Calculated properties

The ligand transfer F* + AlCl(CH3)2 → CH3* + AlFCl(CH3), which hands CH3 to a top Hf atom (originally bonded to 5 F and 3 O; already with 2 CH3 in place of as many F) on fluorinated monoclinic HfO2(-111), with 18.3 F per nm² (1.31 nm² cell) was studied in r2SCAN+rVV10 (remark: the starting surface has a lower form; the surface is metastable, as it has a lower form), where its Bader charge of the reacting Hf atom in the activated complex equals 2.54 e, its Bader charge of the reacting F atom in the activated complex equals -0.86 e, its Bader charge of the reacting Al atom in the activated complex equals 2.44 e and its Bader charge of the reacting C atom in the activated complex equals -0.59 e.

Within r2SCAN+rVV10, the ligand transfer F* + GeCl4 → Cl* + GeFCl3, which hands Cl to a top Hf atom (originally bonded to 6 F) on HfF4 (100) (1.52 nm^2 surface supercell) is found to have a Bader charge of the reacting Hf atom in the activated complex of 2.90 e, a Bader charge of the reacting F atom in the activated complex of -0.74 e, a Bader charge of the reacting Ge atom in the activated complex of 2.02 e and a Bader charge of the reacting Cl atom in the activated complex of -0.55 e.

Within r2SCAN+rVV10, the reaction N-H* + Hf(NMe2)4 → N-Hf(NMe2)3* + HNMe2 (Hf(NMe2)4 = tetrakis(dimethylamido)hafnium) at a full inhibitor layer of CF3COOH (bound by CF3COOH + NH2* → C2O2F3* + NH3; 3.4 per nm²), less one molecule per cell, on a-Si3N4 with 4.3 NH2/nm² and 4.3 NH/nm² (simulation cell cross-section 1.16 nm²) (remark: one patch of a glass that a learned potential made; the slab has a lower form) is found to have a qB(reacting Hf, TS) from Bader charge analysis of 2.40 e.

The reaction Hf(OtBu)4 → Hf(OtBu)3* + OtBu* (Hf(OtBu)4 = tetrakis(tert-butoxo)hafnium) at a full inhibitor layer of trimethoxy(propyl)silane (bound by Si(nPr)(OMe)3 → SiC6H15O3* + ½ H2; 1.9 per nm²), less one molecule per cell, on bare Ru(0001) slab (simulation cell cross-section 1.57 nm²) was studied in r2SCAN+rVV10, where its qB(reacting Hf, TS) from Bader charge analysis equals 2.42 e and its qB(reacting O, TS) from Bader charge analysis equals -1.10 e.

The reaction O-Hf(NEtMe)3* + N2H4 → O-Hf(NEtMe)2(NHNH2)* + HNEtMe (co-reactant's ligand exchange; following O-H* + Hf(NEtMe)4 → O-Hf(NEtMe)3* + HNEtMe; the grafted Hf is bonded to one O and one OH of the surface) on SiO2(101) surface (α-cristobalite) bearing 4.9 OH/nm² as single silanols (periodic surface cell, 1.63 nm²) was studied in r2SCAN+rVV10, where its net charge of the reacting Hf atom from Bader analysis of the transition state equals 2.56 e and its net charge of the reacting H atom from Bader analysis of the transition state equals 0.48 e.

Within r2SCAN+rVV10, the reaction O-H* + Hf(OtBu)4 → O-Hf(OtBu)3* + tBuOH (Hf(OtBu)4 = tetrakis(tert-butoxo)hafnium) on amorphous Ta2O5 with 4.7 OH per nm² (1.27 nm² cell) (remark: crowded by its periodic images; one patch of a glass that a learned potential made; the slab has a lower form) is found to have a qB(reacting Hf, TS) from Bader charge analysis of 2.69 e.

The reaction HfCpCl3 → Hf(C5H5)Cl2* + Cl* (HfCpCl3 = trichloro(cyclopentadienyl)hafnium) at a full inhibitor layer of butanethiol (bound by BuSH → C4H9* + S* + ½ H2; 2.7 per nm²), less one molecule per cell, on bare W(110) slab (simulation cell cross-section 1.48 nm²) was studied in r2SCAN+rVV10, where its qB(reacting Hf, TS) from Bader charge analysis equals 1.87 e and its qB(reacting Cl, TS) from Bader charge analysis equals -0.66 e.

The reaction Hf(NMe2)4 → Hf(NMe2)3* + NMe2* (Hf(NMe2)4 = tetrakis(dimethylamido)hafnium) at a full inhibitor layer of 3-hexyne (bound by hexyne → C6H9* + ½ H2; 2.7 per nm²) on bare Cu(111) slab (simulation cell cross-section 1.48 nm²) was studied in r2SCAN+rVV10 (remark: an unconfirmed saddle), where its qB(reacting Hf, TS) from Bader charge analysis equals 2.37 e and its qB(reacting N, TS) from Bader charge analysis equals -1.07 e.